| Compound | Symmetry | Case | Method | Remark | Result | observed |
|---|---|---|---|---|---|---|
| monoclinic Y4Bi2NbSbSe14 | C2/m | - | DFT-PBE | - | calculated band gap 0.00 eV | - |
| trigonal ordered Ge0.25Si0.75C | P3m1 | - | GW (G₀W₀@PBE) | - | calculated lowest direct bandgap 4.176 eV | - |
| Zn2SnO4 | Pbam | - | DFT-PBE | - | lowest q = 0 optical phonon frequency ν_opt (minus sign if imaginary) 50.73 1/cm | - |
| orthorhombic PbHfO2S | Pmm2 | P = 12 GPa | HSE06@PBE | - | calculated lowest direct bandgap 1.750 eV | - |
| cubic magnesium oxide | Fm-3m | - | DFT-r2SCAN | - | E_form -2.97 eV/atom | formation enthalpy = -601 kJ/mol (298 K) |
| MnFe2Sn | P4/mmm | - | SevenNet-l3i5 (machine-learned potential) | doubtful: it relaxed to a cell whose proportions differ from the given one's by over 8% | Debye temperature Θ_D from the average sound velocity 296.7 K | - |
| orthorhombic indium arsenate | Cmcm | - | DFT (LDA) | - | E_form -1.68 eV/atom | InAsO4 (phase not stated): formation enthalpy = -233.8 kcal/mol (298 K) |
| molybdenum trioxide-II | - | - | rev-vdW-DF2 | - | relative energy E_rel (reference: P21/c structure) 28.49 meV atom⁻¹ | - |